1. H2O adsorbed on Si-terminated C54-TiSi2(111): detailed balance with unit sticking on r2SCAN+rVV10//rev-vdW-DF2 (remark: the same calculation in rev-vdW-DF2 missed its lab check on binding energies) log10(k_des/s⁻¹) at 200 °C 11.4, log10(k_des/s⁻¹) at 300 °C 12.0, log10(k_des/s⁻¹) at 400 °C 12.4
2. bare Si(100), with buckled dimers (p(2×2)), Cl atom (bonded to Ga) of intact adsorbed GaCl3, coverage 0.85 per nm²: PBEsol ΔSCF on r2SCAN+rVV10 geometries (remark: its lab check passed, but had no case like this; partly dissociated, with a bond stretched by over 18%; at best metastable, as a reacted form is lower) Cl 2p3/2 XPS peak position on a binding-energy scale zeroed at the adsorbate-free surface's vacuum level and calibrated with one measured line 204.00 eV